According to rev-vdW-DF2, a Si-for-C substitution (next to 6 Nb) in MoNb<sub>2</sub>TaC<sub>2</sub> (P3m1) (1 in 8) has a density of states within about 0.4 eV of the Fermi level of 0.436 states/eV per atom.

At the HSE06 level, MoLi<sub>2</sub>OF<sub>5</sub> (Cm) shows a calculated gap between filled and empty levels of 3.345 eV and a largest spin moment on one atom of 0.936 μB.

According to HSEsol, a thin (110)-oriented layer of Ni<sub>2</sub>PdFe<sub>2</sub>Mn (about 7 Å thick (on the ordered crystal's own axes), with Co for the outermost Mn) has a density of states within about 0.2 eV of the Fermi level of 0.272 states/eV per atom, a spin polarisation near the Fermi level of -30.30 % and a largest spin moment on one atom of 3.775 μB.

At the vdW-DF-cx level, a neutral Ta-on-Si antisite (site 7 of 7) in TaSi7C8 (Cm) (32-atom cell) shows a density of states within about 0.4 eV of the Fermi level of 0.239 states/eV per atom.

At the r2SCAN level, FeAl<sub>9</sub>Ag<sub>2</sub>Ti<sub>4</sub> (Cm) (close pair) shows a density of states within about 0.4 eV of the Fermi level of 0.471 states/eV per atom, a spin polarisation near the Fermi level of -6.52 %, a net spin moment of the cell of 4.398 μB and a largest spin moment on one atom of 2.804 μB.

At the SevenNet-l3i5 (machine-learned potential) level, neutral F in an interstitial position in Hg<sub>2</sub>Cd<sub>4</sub>SSe<sub>5</sub> (R3) (24-atom cell, from the pure elements) shows a formation energy of -2.04 eV.

At the r2SCAN level, a neutral Se-on-S antisite defect in FeSeS (P2<sub>1</sub>3) (24-atom cell) shows a mean outward shift of the defect site's first shell of neighbours of 0.051 Å and a largest shift of a host atom of 0.059 Å.

According to PBEsol, Li4CuCl5 (R3m) has a shear modulus (Hill average) of 8.77 GPa, a Young's modulus (Hill average) of 24.03 GPa, an elastic constant C11 of 47.72 GPa and an elastic constant C12 of 26.51 GPa.